formula & system & functional & quadrupole coupling eQVzz/h of ²⁷Al [MHz] & field-gradient asymmetry η & net spin on the atom (in its Voronoi cell) [electrons] & net s spin on the atom (in its PAW sphere) [electrons] & net p spin on the atom (in its PAW sphere) [electrons] & net d spin on the atom (in its PAW sphere) [electrons] \\
\hline
wurtzite AlN & Ti$_{Al}$-Zn$_{Al}$ complex, charge +1, spin 1/2, about Cs symmetry, nucleus: Al with 4 N at 1.87 to 1.90 Å, 1.9 Å from the atom with the most spin, mean of 2 alike & HSE06 & 4.80 & 0.48 & -0.003 & -0.003 & -0.004 & 0.003 \\